An In atom (bonded to 4 O at 2.05 to 2.10 Å) in InGaZnO$_{4}$ (amorphous, low density, 4.75 g/cm³) (defect-free, quenched sample 8) was studied in LAK on r2SCAN geometries (remark: such values missed their lab check, which had only other elements; a learned potential made the glass; the sign means little, as η is near 1), where its quadrupole coupling C_Q of ¹¹⁵In equals 129 MHz.